DFT results

Compound	System	Functional	Remark	Ground-state Bader charge of Ru [e]	Bader charge on Ru in the core-hole state, including the charge of the hole [e]
clean Ru(0001)	surface Ru atom (bonded to 9 Ru, and to 2 C of the adsorbate; 0.1 Å above the adsorbate-free surface's top heavy atom; one of 2 alike) beside intact adsorbed HfCp2Cl2, adsorbate coverage of 0.99 per nm²	r2SCAN on r2SCAN+rVV10 geometries	partly dissociated, with a bond stretched by over 18%	0.09	-0.21